Computed values

r2SCAN+rVV10 predicts that a (11-20)-oriented MgCdZn2Te4 surface (No. 156) (8.8 Å film) has an ionization potential (IP) of 5.80 eV.